r2SCAN predicts that NbMo3B5 [Cmcm, No. 63] has a shear modulus of 219 GPa and a tensile modulus of 534 GPa. r2SCAN gives Cs2RbAl3Si3 [P63/mcm, No. 193] a shear modulus of 23 GPa and a tensile modulus of 56 GPa. r2SCAN predicts that TiMnIr2 [Fm-3m, No. 225] has a shear modulus of 106 GPa and a tensile modulus of 277 GPa. r2SCAN gives SrCa2CdS4 [Cmmm, No. 65] a shear modulus of 35 GPa and a tensile modulus of 88 GPa. r2SCAN+D4 gives Lu2Te3 [Fddd] a shear modulus of 26 GPa and a tensile modulus of 64 GPa. r2SCAN gives LaAg3O4 [Pm-3n, No. 223] a shear modulus of 26 GPa and a tensile modulus of 73 GPa. r2SCAN+U gives K3Mn2Si2O8 [P-4, No. 81] a shear modulus of 23 GPa and a tensile modulus of 61 GPa. r2SCAN+U+rVV10 gives Ni6Mo2Sb2O17 [P-1, No. 2] a shear modulus of 49 GPa and a tensile modulus of 123 GPa. r2SCAN+rVV10 gives AgAlSn2S4 [P21/c, No. 14] a shear modulus of 19 GPa and a tensile modulus of 48 GPa. r2SCAN+rVV10 predicts that KBa4Sr3Bi3Te3 [P21/m, No. 11] has a shear modulus of 15 GPa and a tensile modulus of 37 GPa. r2SCAN gives ordered TiGe0.5Si1.5 [Pmma, No. 51] a shear modulus of 105 GPa and a tensile modulus of 248 GPa. r2SCAN predicts that PdAuRe2N4 [P-3m1, No. 164] has a shear modulus of 126 GPa and a tensile modulus of 328 GPa. r2SCAN predicts that Y3Zr2Sn2Ge [Cmcm, No. 63] has a shear modulus of 56 GPa and a tensile modulus of 139 GPa. r2SCAN gives Na2LiCuAl4Si2 [I4/mmm, No. 139] a shear modulus of 28.6 GPa and a tensile modulus of 72.1 GPa. r2SCAN gives Ba3MgSi2O8 [P-3m1] a shear modulus of 55 GPa and a tensile modulus of 141 GPa. r2SCAN+U gives Ni4AlCrTi9O25 [P21, No. 4] a shear modulus of 76 GPa and a tensile modulus of 201 GPa. r2SCAN+rVV10 gives TlCrTe2 [R-3m, No. 166] a shear modulus of 23 GPa and a tensile modulus of 59 GPa. r2SCAN predicts that Sc4As3Te [Cmmm] has a shear modulus of 58 GPa and a tensile modulus of 142 GPa. r2SCAN+U+rVV10 predicts that Cu12Al13SiO27F [Pm, No. 6] has a shear modulus of 69 GPa and a tensile modulus of 178 GPa. r2SCAN gives Nb4WSi3 [I4/mcm, No. 140] a shear modulus of 130 GPa and a tensile modulus of 326 GPa. r2SCAN gives Hf3Pd2Te [I4/mmm, No. 139] a shear modulus of 17 GPa and a tensile modulus of 42 GPa. r2SCAN gives MgSi(BO3)2 [R-3, No. 148] a shear modulus of 119 GPa and a tensile modulus of 293 GPa. r2SCAN+rVV10 predicts that ThOs2P2 [I4/mmm, No. 139] has a shear modulus of 62 GPa and a tensile modulus of 165 GPa. r2SCAN gives Zr3Ni [Cmcm] a shear modulus of 32 GPa and a tensile modulus of 88 GPa. r2SCAN+rVV10 predicts that LiV2Mo2O8(AsO4) [P21/c, No. 14] has a shear modulus of 32 GPa and a tensile modulus of 74 GPa. r2SCAN gives Mo2N3 [P63/mcm] a shear modulus of 214 GPa and a tensile modulus of 528 GPa. r2SCAN+rVV10 gives Mg5N3 [Cmcm, No. 63] a shear modulus of 65 GPa and a tensile modulus of 159 GPa. r2SCAN predicts that Sc2HfC2 [P-3m1, No. 164] has a shear modulus of 69 GPa and a tensile modulus of 171 GPa. r2SCAN+rVV10 gives Cs4Sb4TeSe4S3 [P-1, No. 2] a shear modulus of 9 GPa and a tensile modulus of 24 GPa. r2SCAN predicts that RbCuPdSe5 [P21/m, No. 11] has a shear modulus of 14 GPa and a tensile modulus of 35 GPa. r2SCAN+rVV10 gives Ac3AgSiSe7 [P63, No. 173] a shear modulus of 28 GPa and a tensile modulus of 73 GPa. r2SCAN predicts that Ca2CO4 [Pnma, No. 62] has a shear modulus of 57 GPa and a tensile modulus of 148 GPa.